DFT results

rhombohedral scandium indium gallium selenide Sc2InGaSe6 (No. 146), +3% biaxial strain in the (0001) plane; GW (G0W0@PBE); calculated band gap E_g 1.27 eV